Calculated properties

crystal; space group; theory; result; lab value
Tl2CuVCl6; P-3m1, No. 164; r2SCAN+U+rVV10; "volumetric mass density 5.18 g cm⁻³; decomposition energy ΔEd (compound minus competing phases) 3 meV per atom"; -
half-Heusler YNiBi; F-43m; DFT-r2SCAN; "volumetric mass density 8.83 g cm⁻³; decomposition energy ΔEd (compound minus competing phases) -3 meV per atom; E_coh per atom 4.44 eV atom⁻¹"; -
SrGd2Al2O7; I4/mmm; DFT-r2SCAN; "volumetric mass density 6.96 g cm⁻³; decomposition energy ΔEd (compound minus competing phases) -16 meV per atom; E_coh per atom 6.59 eV atom⁻¹"; -
SrBiO3; Pnma, No. 62; DFT-r2SCAN; "volumetric mass density 7.38 g cm⁻³; decomposition energy ΔEd (compound minus competing phases) 23 meV per atom; E_coh per atom 4.49 eV atom⁻¹; N(EF) 0.19 per eV per atom"; -
CrSi2; I4/mmm, No. 139; DFT-r2SCAN; "volumetric mass density 5.16 g cm⁻³; E_coh per atom 4.54 eV atom⁻¹; N(EF) 0.05 per eV per atom"; CrSi2 (C40, P6222): density = 4910 kg/m³, or 4.91 g/cm³
Ba2CuOsO6; I4/mmm, No. 139; DFT-r2SCAN; "volumetric mass density 7.77 g cm⁻³; decomposition energy ΔEd (compound minus competing phases) 9 meV per atom; E_coh per atom 5.26 eV atom⁻¹; N(EF) 0.61 per eV per atom"; -
KZnSb2; P4/nmm; r2SCAN+rVV10; "volumetric mass density 4.82 g cm⁻³; E_coh per atom 2.37 eV atom⁻¹; N(EF) 0.266 per eV per atom"; -
Ba2YCuO5; Cmcm, No. 63; DFT-r2SCAN; "volumetric mass density 5.78 g cm⁻³; E_coh per atom 5.46 eV atom⁻¹"; -